crystal, symmetry, system, observed, method, remark, result
PdMnTe4, -, "(010) thin film, about 8 Å thick ({11-20} on the underlying hexagonal axes), with Cd for the outermost Mn", -, HSE12s, doubtful: this k-mesh is coarse for a metal, work function φ 4.65 eV
Pt2NiCu9, P-3m1, "(0001) surface, 18.8 Å film", -, DFT (PBEsol), -, computed E_gap 0.00 eV
CaIrGa3, I4mm, "(100) surface, 4.2 Å film", -, r2SCAN meta-GGA, -, density of states N(E) averaged over approximately EF ± 0.2 eV 0.595 states/eV per atom
tetragonal ZnCu3Ni4, I4/mmm, "(100) slab, 4.0 Å film", -, HISS, "doubtful: the cells may be in different spin or electronic states, so their differences needn't come from the stated change", work function φ 4.04 eV
orthorhombic B7N4P3, Imm2, -, -, DFT (PBEsol), -, computed maximum gap around the Fermi energy 0.556 eV; computed energy of the lowest unoccupied state relative to the highest occupied state 0.556 eV
tetragonal Zn4Ag4Au, I4/mmm, "(110) slab, 18.6 Å film", -, r2SCAN meta-GGA, -, work function φ 4.41 eV
Tl2CO3, C2/m, -, "formation enthalpy -699 kJ/mol (monoclinic, 298 K)", SevenNet-l3i5 (machine-learned potential), -, ΔHf -1.17 eV per atom
Np2NSb, R-3m, "C substituting for N, 25% C", -, DFT (PBEsol), -, "unit cell dimension a 3.297 angstrom; c-axis lattice parameter 24.29 angstrom; doped-site bond distance d_avg, averaged over the 6 nearest neighbours 2.395 angstrom; atomic volume change ΔΩ/Ω0 -0.422 %"
TiTaW, P3m1, "Mn substituting for Ta, 1 in 9", -, r2SCAN meta-GGA, -, substitution energy 0.49 eV
monoclinic Gd2Si2O7, P2_1/c, -, -, HISS, -, total magnetic moment per atom 1.27 μB per atom
orthorhombic Ni4CoFe, Pmm2, "(110) slab, 8.0 Å film", -, HISS, -, total magnetic moment per atom 1.47 μB per atom
orthorhombic Sn2OFBr, Cmme, -, -, SevenNet-l3i5 (machine-learned potential), -, min. optical phonon freq. at Γ (imag. as negative) -31.83 cm⁻¹
Cu3Au-type Cu3Pd, -, "(311) slab, 4.4 Å film", -, r2SCAN meta-GGA, -, work function φ 4.70 eV
trigonal NbTa2B6, P-31m, "lead-for-tantalum substitution (Pb_Ta), 1 in 6", -, r2SCAN meta-GGA, -, "unit cell dimension a 5.336 angstrom; c-axis lattice parameter 3.504 angstrom; doped-site bond distance d_avg, averaged over the 12 nearest neighbours 2.581 angstrom; atomic volume change ΔΩ/Ω0 4.898 %"
orthorhombic NbBi3O7, C222_1, "neutral oxygen vacancy (V_O) (site 3 of 5), 44-atom cell", -, HISS, -, computed energy of the lowest unoccupied state relative to the highest occupied state 1.571 eV
YScAuAg, F-43m, "(110) surface, 7.4 Å film", -, r2SCAN+D3(BJ)-ATM, -, work function φ 3.40 eV